tetragonal La2MoO6 in I-42m was studied in r2SCAN, of the electrons alone, where its double refraction equals 0.001 and its refractive index n equals 1.971.
Within HSE06, of the electrons alone, at long wavelengths, half-Heusler CdLiP is found to have a double refraction of 0.000 and a refractive index n of 2.970.
K2NiF4-type rubidium tetrafluorozincate in I4/mmm was studied in r2SCAN, of the electrons alone, at long wavelengths, where its double refraction equals 0.007 and its refractive index n equals 1.490.
Within r2SCAN, of the electrons alone, at long wavelengths, tetragonal rubidium tetrabromopalladate(II) in P4/mmm is found to have a double refraction of 0.203 and a refractive index n of 1.715.
rhombohedral KPd2S3 in R-3m was studied in r2SCAN, of the electrons alone, at long wavelengths, where its double refraction equals 1.295.
cubic potassium tetraselenoantimonate in I-43m was studied in r2SCAN, of the electrons alone, at long wavelengths, where its double refraction equals 0.000 and its refractive index n equals 2.125.
Within r2SCAN, of the electrons alone, cubic BaHgI2 in Fm-3m is found to have a double refraction of 0.000 and a refractive index n of 2.302.
Within r2SCAN, of the electrons alone, at long wavelengths, Lu2AgBiTe2 in P-3m1 is found to have a double refraction of 0.289 and a refractive index n of 3.547.
Within r2SCAN, of the electrons alone, at long wavelengths, tetragonal BCsS2 in I4/mcm is found to have a double refraction of 0.189 and a refractive index n of 1.722.
triclinic tungsten(V) oxytribromide in P-1 was studied in r2SCAN, of the electrons alone, at long wavelengths, where its double refraction equals 0.623 and its refractive index n equals 2.501.
Within r2SCAN, of the electrons alone, at long wavelengths, chalcopyrite lithium indium ditelluride is found to have a double refraction of 0.079 and a refractive index n of 2.540.
NaBeF3 in Cc was studied in r2SCAN, of the electrons alone, at long wavelengths, where its double refraction equals 0.011 and its refractive index n equals 1.293.